Computed values

When a surface Co atom (bonded to 9 Co, and to Al of the adsorbate; level with the adsorbate-free surface's top heavy atom; one of 3 alike) beside reacted AlCl3 (split into AlCl (on Co) and 2 × Cl (on Co)) on bare Co(0001) (coverage 1.19 per nm²) is calculated with PBEsol ΔSCF on r²SCAN+rVV10 geometries (remark: its lab check passed, but had no case like this; its calibration, in a metal, may not carry over; other products may be lower; about the mean of a spin-split line), the binding energy of the Co 2p3/2 photoemission line (zero at the Fermi level, calibrated using one measured line) is 778.22 eV.
We ran RPBE ΔSCF on r²SCAN+rVV10 geometries on a surface Co atom (bonded to 7 Si, and to S of the adsorbate; 0.7 Å below the adsorbate-free surface's top heavy atom) beside reacted SOCl2 (split into OS (on Co and Si) and 2 × Cl (on Co and Si)) on Si-terminated bare CoSi2(111) surface (outermost trilayer Si-Co-Si) (surface coverage 0.91 nm⁻²) (remark: its lab check passed, but had no case like this; its calibration, in a metal, may not carry over; other products may be lower) and found that its binding energy of the Co 2p3/2 photoemission line (zero at the Fermi level, calibrated using one measured line) is 778.60 eV.